Simulation summary

At the harmonic transition-state theory on RPBE//rev-vdW-DF2 level, the reaction Cu(hfac)(cod)* → Cu(cyclo[CH2CH2CHCHCH2CHCHCH])(hfac)* + H* on Al-terminated θ-CuAl2(001) precovered with 1.6 hfac per nm² (1.83 nm² cell, cod: 1,5-cyclooctadiene, hfac: hexafluoroacetylacetonate) (remark: the barrier may be far too high, as the path may not begin at the reactant's lowest pose; the surface itself rearranges; the layer rearranges into a higher form than its reference, and a lower one may exist; the barrier may be too low, as DFT didn't follow the whole path; may be too fast, as any rise to the separated fragments isn't counted) shows a log10 of the unblocked reaction probability per gas-surface encounter at 300 °C (no blocking by the layer) of -23.6.

At the harmonic transition-state theory on rev-vdW-DF2 level, the reaction Sc(N(CH3)2)3* → Sc(N(CH3)2)2* + N(CH3)2* on Al/Sc-terminated Al3Sc(111) precovered with 10.3 H per nm² (2.03 nm² cell) (remark: this method missed its lab check on clean surfaces' barriers; may be too fast, as any rise to the separated fragments isn't counted) shows a log10 of the unblocked reaction probability per gas-surface encounter at 300 °C (no blocking by the layer) of 0.0.

According to harmonic transition-state theory on r2SCAN+rVV10//rev-vdW-DF2, MoO₂Cl₂* → MoOCl₂* + O* on Mo(321) already carrying 5.4 × 10¹⁴ Si adatoms/cm² (1.11 nm² cell) (remark: the same calculation in rev-vdW-DF2 missed its lab check on clean surfaces' barriers; may be too fast, as any rise to the separated fragments isn't counted) has a log10 of the reactive sticking probability at 300 °C of 0.0.

At the harmonic transition-state theory on optB88-vdW//rev-vdW-DF2 level, the reaction Ru(Me-amd)2(CO)2* → Ru(Me-amd)2(CO)* + CO* on Ru(10-15) precovered with 11.8 H per nm² (1.69 nm² cell, Me-amd: N,N'-dimethylacetamidinate) (remark: the same calculation in rev-vdW-DF2 missed its lab check on clean surfaces' barriers; any barrier to entering the layer is left out; DFT didn't follow the whole path; may be too fast, as any rise to the separated fragments isn't counted) shows a log10 of the unblocked reaction probability per gas-surface encounter at 300 °C (no blocking by the layer) of 0.0.

According to harmonic transition-state theory on rev-vdW-DF2, the formation of SiHCl₂* and Cl* from SiHCl₃* on the Co/Si-terminated CoSi(100) slab with CH₂CHCH₂ preadsorbed at a surface density of 3.4 nm⁻² (1.17 nm² cell) (remark: this method missed its lab check on clean surfaces' barriers; the barrier may be too high, as the path starts above the reactants' lowest state; the layer rearranges into a higher form than its reference, and a lower one may exist; the barrier may be too low, as DFT didn't follow the whole path) has a log10 of the unblocked reaction probability per gas-surface encounter at 300 °C (no blocking by the layer) of -3.8.

At the harmonic transition-state theory on r2SCAN+rVV10//rev-vdW-DF2 level, the reaction SiH3CH3* → SiH2CH3* + H* on Si-terminated tetragonal MoSi2(112) precovered with 8.1 Cl per nm² (1.24 nm² cell) (remark: the same calculation in rev-vdW-DF2 missed its lab check on clean surfaces' barriers; the layer has a lower arrangement that the search missed; the surface itself rearranges; the layer rearranges into a higher form than its reference, and a lower one may exist; may include a further rebuilding of the surface) shows a log10 of the unblocked reaction probability per gas-surface encounter at 300 °C (no blocking by the layer) of -14.5.

At the harmonic transition-state theory on RPBE//rev-vdW-DF2 level, SiBr₂* → SiBr* + Br* on Si-terminated NbSi₂(10-12) with 15.6 Si/nm² preadsorbed (1.53 nm² cell) (remark: the layer has a lower arrangement that the search missed; the surface itself rearranges; the layer is metastable) shows a log10 of the reactive sticking probability at 300 °C of 0.0.

According to harmonic transition-state theory on rev-vdW-DF2, the reaction Ir(hfac)(CO)2* → Ir(CO)2* + hfac* on Ir(211) precovered with 7.7 NH per nm² (1.82 nm² cell, hfac: hexafluoroacetylacetonate) (remark: this method missed its lab check on clean surfaces' barriers; the barrier may be far too high, as the path may not begin at the reactant's lowest pose; DFT didn't follow the whole path; may be too fast, as any rise to the separated fragments isn't counted) has a log10 of the unblocked reaction probability per gas-surface encounter at 300 °C (no blocking by the layer) of 0.0.